{"compound": "α-cristobalite SiO2(101) surface with 4.9 single silanol groups per nm²", "system": "band of the antisymmetric Si-O stretch of O bonded to two Si (one mode per cell) at the reacting site after the step O-SiMe3* + SiCl4 → O-SiCl3* + SiMe3Cl (earlier: SiMe3(NMe2) binds at O-H and loses NMe2 as HNMe2), 1.6 nm² surface cell", "method": "rev-vdW-DF2", "remark": "the product may have lower forms", "mean length of the stretching bonds [Å]": 1.626}